{"formula": "SrAcO2I", "sg": "I4mm, tetragonal", "case": "Br_I, site fraction 1/5", "xc": "r²SCAN", "energy of substitution [eV]": -0.36}